We ran PBEsol on r²SCAN geometries on In diffusion via vacancies in TaB2 (space group P6/mmm) (replacing tantalum, with a tantalum-site vacancy as its partner) (remark: not checked against measurements) and found that its solute–vacancy binding energy (positive = attractive) is 0.18 eV. We ran transition-state theory on ωB97M-V//r²SCAN+rVV10 on the etch step (*O)3Si(OH) + HF(g) + HF(g) → (*O)2SiF(OH) + *OH + HF(g) (HF breaking the Si-O back bond, with a second HF as the proton's relay) on a-SiO2, surface OH number density = 4.1 per nm² (1.45 nm² cell, Si site starting with 1.60, 1.63, 1.64 and 1.64 Å bonds to O) (remark: r2SCAN+rVV10 missed its lab check on barriers; one patch of a glass that a learned potential made; one site of one small amorphous model; the surface is metastable, as it has a lower form) and found that its log10 of the rate coefficient in s⁻¹ for crossing the activation barrier from the adsorbed state, 25 °C is -9.3, its log10 of the rate coefficient in s⁻¹ for crossing the activation barrier from the adsorbed state, 250 °C is -0.2 and its log10 of the rate coefficient in s⁻¹ for crossing the activation barrier from the adsorbed state, 600 °C is 4.7. We ran HSE06 hybrid DFT on the N–Nb complex (N_S–Nb_W) in tungstenite (WS2) (space group P6_3/mmc) (2H polytype, lattice fixed to experiment, defect charge 0, point group Cs) and found that its average distance between the defect N atom and 2 neighboring W atoms is 1.979 Å. We ran r²SCAN on HSE06 geometries on the Al–Sc complex (Al_Hf–Sc_Hf) in ordered Hf0.5Zr0.5O2 (space group Pc) (polar orthorhombic phase, Hf and Zr in alternate (001) planes, charge -1, spin 1/2, about C1 symmetry, nucleus: Al with 6 O at 1.91 to 2.01 Å, part of the defect, 1.91 Å from the atom with the most spin) (remark: this charge is never the stable one) and found that its ²⁷Al nuclear quadrupole coupling constant (NQCC) is -3.78 MHz and its spin density integrated over the atom's Voronoi cell is -0.009 electrons. We ran transition-state theory on PBEsol with r²SCAN+rVV10's prefactor on a single Na atom adsorbed on Cu(110) (remark: the same calculation in r2SCAN+rVV10 missed its lab check on barriers) and found that its Γ_hop per path in the second easiest direction at 25 °C is 380000 s⁻¹, its Γ_hop per path in the second easiest direction at 100 °C is 9e+06 s⁻¹, its Γ_hop per path in the second easiest direction at 250 °C is 3.3e+08 s⁻¹ and its Γ_hop per path in the second easiest direction at 400 °C is 2.5e+09 s⁻¹. We ran r2SCAN meta-GGA on N on O's site next to Si on Al's site in alpha-Al2O3 (space group R-3c) (charge -2, C1 symmetry, atom: the defect's N, with 1 Si and 3 Al as neighbours) and found that its Einstein frequency along the stiffest axis (all other atoms fixed) is 867 cm^-1, its Einstein wavenumber along the intermediate principal axis (all other atoms fixed) is 730 cm^-1 and its lowest principal Einstein frequency of the atom with the rest of the lattice held fixed is 567 cm^-1. We ran optB88-vdW//rev-vdW-DF2 on SiHCl3 adsorbed on Si-terminated IrSi(011) (axes b < a < c) carrying 7.6 preadsorbed Si per nm² (simulation cell of 1.57 nm² in the surface plane) (remark: the same calculation in rev-vdW-DF2 missed its lab check on clean surfaces) and found that its adsorbate binding energy (negative = attractive) is -0.54 eV and its ΔΔE_ads vs. clean surface (positive = weaker binding) is 0.00 eV. We ran HSE06 hybrid DFT on a substitutional Tc impurity at the Si site in β-Si3N4 (space group P6_3/m) (net magnetization 1 μB (q = 0), 0 μB (q = -1)) (remark: from an extrapolated curve; such barriers missed their lab check, and real ones can be far lower) and found that its height of the crossing point above the initial-state minimum in the configuration coordinate diagram, hole capture at q = -1 is 2.42 eV. When InAlP2 (P-4m2) with 6.25% of the P sites occupied by S (1.4×10²¹ cm⁻³) (chemically ordered alloy, periodic neutral impurities, r2SCAN lattice of the undoped host, spin-orbit coupling neglected) is calculated with r2SCAN meta-GGA (remark: not checked against measurements), the doped-to-undoped band velocity ratio at the Fermi surface, corrected for supercell band folding is 1, the spectral weight of the unfolded band at the Fermi surface is 91 %, the sulfur admixture in the band at the Fermi energy is 4.0 % and the replaced-atom character of the undoped band at the Fermi surface is 2.1 %. We ran LDA + Landauer transport on Ni at the Σ3(111)[1-10] symmetric tilt CTB of fcc Rh (taking the place of rhodium atoms, 1.33 solute atoms per square nanometre) (remark: the same calculation in r2SCAN missed its lab check on pure metals' clean boundaries; what a magnetic solute adds depends strongly on the functional; the functionals differ on the solute's moment; may not be converged; its magnetic state is unsure) and found that its solute contribution to the specific grain boundary resistance is 0.031 fΩ m², its area-specific resistance is 0.108 fΩ m², its mean electron reflectance is 19.3 % and its ballistic Landauer conductance per unit area is 1.779 ×10¹⁵ S/m². When C on O's site next to Ge on Zr's site in monoclinic ZrO2 (space group P21/c) (charge +1, spin 1/2, on the O site with 4 Zr at a mean 2.21 Å, about C1 symmetry, nucleus: Zr with 7 O at 2.01 to 2.43 Å, 3.39 Å from the atom with the most spin) is calculated with r²SCAN on HSE06 geometries (remark: this charge is never the stable one; the isotropic part is numerically unsure by about 3 MHz; the isotropic part lacks core polarization; in a test radical the isotropic part was over 25% off the all-electron value), the a_iso(⁹¹Zr) is -5.85 MHz. We ran rev-vdW-DF2 on the reaction AlH(CH3)2* → Al(CH3)2* + H* on Al-terminated θ-CuAl2(001) precovered with 2.2 Me-amd per nm² (1.83 nm² cell, Me-amd: N,N'-dimethylacetamidinate) (remark: this method missed its lab check on clean surfaces' barriers; the layer has a lower arrangement that the search missed) and found that its transition-state energy relative to the adsorbed reactant is 0.56 eV, its ETS − E(separately adsorbed products) is 0.07 eV and its TS energy vs. gas-phase reactant is -1.45 eV. When the S–H complex (S_As–H_i) in zinc blende GaAs (charge +1, spin 1/2, about C3v symmetry, nucleus: As with 4 Ga at 2.44 to 2.45 Å, 8.52 Å from the atom with the most spin, mean of 3 alike) is calculated with r²SCAN on HSE06 geometries (remark: this charge is never the stable one), the spin density integrated over the atom's Voronoi cell is 0.015 electrons. When the reaction Ru(acac)2(CO)2* → Ru(acac)2(CO)* + CO* on Ru(10-15) precovered with 8.9 H per nm² (1.69 nm² cell, acac: acetylacetonate) is calculated with optB88-vdW//rev-vdW-DF2 (remark: the same calculation in rev-vdW-DF2 missed its lab check on clean surfaces' barriers; any barrier to entering the layer is left out), the TS energy vs. gas-phase reactant is -2.41 eV. We ran r2SCAN meta-GGA on the Cr interstitial in BN (space group F-43m) (in the lowest-lying minimum on its diffusion path) (remark: not checked against measurements) and found that its relaxation volume of the defect with charge +2, electron chemical potential at the VBM is 17.3 Å^3 and its relaxation volume at charge +2, Fermi level at the bottom of the conduction band is 18.3 Å^3. When oxygen vacancy near the HfO2/Ge(001) interface (3.5 Å into the amorphous HfO2 from interface 2, the lower (001) face of Ge against HfO2, at a site bonded to 3 Hf, Fermi level at the VBM of Ge, against O2 molecules) is calculated with HISS (remark: one site in one model; a lower structure may be missing; not checked against measurements), the ΔEf, charge state +2 is 2.17 eV.